Computed values

OH-terminated SiO₂(101) (α-cristobalite, single silanols, 4.9 OH nm⁻²), etch step (*O)2SiF2 + NH3(g) → (*O)SiF2(NH2) + *OH (NH3 breaking the Si-O back bond; once the site has reacted with 1 HF), supercell cross-section 1.63 nm² by HSE06-D3(BJ)//r2SCAN+rVV10 with a CCSD(T) cluster correction (remark: not checked against measurements) → adsorption energy before reaction (negative if bound) -0.68 eV, reaction energy (from the separated reactants to the product) 0.35 eV
H-terminated Si(001)-(2×1) with rebonded SB steps, reaction Si3H8(g) + H* → SiH3* + Si2H6(g) (exchange with a surface group; the molecule's Si atom gives one of its own H atoms to the leaving group, and takes the surface's) at a surface Si atom that is rebonded to a step, periodic surface cell, 4.73 nm² by HSE06-D3(BJ)//r2SCAN+rVV10 (remark: not checked against measurements) → adsorption energy before reaction (negative if bound) -0.66 eV, reaction energy (from the separated reactants to the separated products) -0.31 eV, reaction energy (from the separated reactants to the adsorbed products, before desorption) -0.78 eV, desorption energy of the gaseous product 0.46 eV